[PBE+D3(BJ)] ordered W0.5Mo0.5Se2 [P-6m2]: a-axis lattice constant = 3.276 angstrom, c lattice constant = 12.74 angstrom, crystallographic density D_x = 8.351 g/cc, avg. NN distance r_NN = 2.530 angstrom, average bond length from Se to its 3 closest atoms = 2.530 angstrom